Simulation summary

F⁻-induced cleavage of the Si-C bond of Si(OH)3-CF3 in water (cluster model of an as-deposited or plasma-treated low-k film), 3 further explicit waters, etchant at 1 mol/L, associative path; B3LYP-D4/C-PCM (remark: this method missed its lab check); ΔG(lower → upper point) at T = 25 °C using the barrier-determining pair from ωB97M-V: 65.9 kJ mol⁻¹
neutral aqueous hydrolysis of Ge(SiH3)(OH)2–SiH3 (a cluster mimicking SiGe) at the Ge–Si bond, 4 further explicit waters, in pure water, associative path; B3LYP-D4/C-PCM (remark: this method missed its lab check; ωB97M-V's barriers for Ge and SiGe are far above those from measured etch rates); ΔG(lower → upper point) at T = 25 °C using the barrier-determining pair from ωB97M-V: 152.3 kJ mol⁻¹
aqueous H2O2 with F⁻ oxidizing the Ge-Ge bond of the germanium model cluster GeH(GeH3)(OH)-GeH3, 3 further explicit waters, etchant at 1 mol/L, its parts already together, one-step oxidation; B3LYP-D4/C-PCM (remark: this method missed its lab check; ωB97M-V's barriers for Ge and SiGe are far above those from measured etch rates); ΔG(lower → upper point) at T = 25 °C using the barrier-determining pair from ωB97M-V: 128.8 kJ mol⁻¹
the aqueous cleavage of the Si-N bond of Si(CH3)2(NH2)-NHSiH3 (a cluster model of SiCN) by OH⁻ with N(CH3)4⁺, 3 further explicit waters, etchant at 1 mol/L, its parts already together, associative path; B3LYP-D4/C-PCM (remark: this method missed its lab check; ωB97M-V's Si-N barriers are far below those from measured etch rates); ΔG(lower → upper point) at T = 25 °C using the barrier-determining pair from ωB97M-V: 97.3 kJ mol⁻¹
Si-Ge bond breaking by HF(aq) plus H3O⁺(aq) in SiGe modeled as a SiH2(GeH3)-GeH3 cluster, 3 further explicit waters, etchant at 1 mol/L, its parts already together, associative path; B3LYP-D4/C-PCM (remark: this method missed its lab check; ωB97M-V's barriers for Ge and SiGe are far above those from measured etch rates); ΔG(lower → upper point) at T = 25 °C using the barrier-determining pair from ωB97M-V: 142.4 kJ mol⁻¹
Si-Cl bond cleavage in Si(SiH3)3-Cl (cluster model of halogen-etched Si) by aqueous HF2⁻, 2 further explicit waters, etchant at 1 mol/L, associative path; B3LYP-D4/C-PCM (remark: this method missed its lab check; rough, as its top isn't a saddle); ΔG(lower → upper point) at T = 25 °C using the barrier-determining pair from ωB97M-V: 29.5 kJ mol⁻¹
the aqueous cleavage of the B-O bond of B(OH)2-OSi(OH)3 (a cluster model of borosilicate glass) by OH⁻, 4 further explicit waters, etchant at 1 mol/L, associative path; B3LYP-D4/C-PCM (remark: this method missed its lab check); ΔG(lower → upper point) at T = 25 °C using the barrier-determining pair from ωB97M-V: 40.9 kJ mol⁻¹
the aqueous cleavage of the Al-O bond of Al(OH)2(H2O)-OSi(OH)3 (a cluster model of a silicate of Al) by H2O2 (keeping its O-O bond), 3 further explicit waters, etchant at 1 mol/L, a path on which the metal first binds the new group; B3LYP-D4/C-PCM (remark: this method missed its lab check; the metal has fewer neighbors than in many solids, so may react far more easily than its film; the metal may hold too few waters; ωB97M-V's barriers on metals are below measured ones; forms with a further bridge, which can be much lower, were left out); ΔG(lower → upper point) at T = 25 °C using the barrier-determining pair from ωB97M-V: 59.2 kJ mol⁻¹
germanium-silicon bond oxidation by an aqueous etchant of H2O2 plus NH3 in the Ge(SiH3)(OH)2-SiH3 cluster used to model SiGe, 3 further explicit waters, etchant at 1 mol/L, its parts already together, multistep oxidation; B3LYP-D4/C-PCM (remark: this method missed its lab check; ωB97M-V's barriers for Ge and SiGe are far above those from measured etch rates); ΔG(lower → upper point) at T = 25 °C using the barrier-determining pair from ωB97M-V: 40.5 kJ mol⁻¹
aqueous cleavage of the Ge-Ge bond of Ge(OH)2-Ge on an edge of a ten-atom cage cut from germanium and capped with H, as on a (100) face (a cluster model of germanium) by water, 3 further explicit waters, in pure water, direct path with no adduct; B3LYP-D4/C-PCM (remark: this method missed its lab check; rough, as its top isn't a saddle; ωB97M-V's barriers for Ge and SiGe are far above those from measured etch rates); ΔG(lower → upper point) at T = 25 °C using the barrier-determining pair from ωB97M-V: 139.1 kJ mol⁻¹
the aqueous cleavage of the Si-N bond of Si(OH)3-NH2 (a cluster model of silicon nitride) by HF, 1 further explicit water, etchant at 1 mol/L, associative path; B3LYP-D4/C-PCM (remark: this method missed its lab check; another of the molecules may react from a side branch more easily; ωB97M-V's Si-N barriers are far below those from measured etch rates); ΔG(lower → upper point) at T = 25 °C using the barrier-determining pair from ωB97M-V: 27.4 kJ mol⁻¹
neutral aqueous hydrolysis of Hf(OH)3–OHf(OH)3 (a cluster mimicking HfO2) at the Hf–O bond, 6 further explicit waters, in pure water, hydrolysis; B3LYP-D4/C-PCM (remark: this method missed its lab check; the metal has fewer neighbors than in many solids, so may react far more easily than its film; the metal may hold too few waters; ωB97M-V's barriers on metals are below measured ones; forms with a further bridge, which can be much lower, were left out); ΔG(lower → upper point) at T = 25 °C using the barrier-determining pair from ωB97M-V: 55.6 kJ mol⁻¹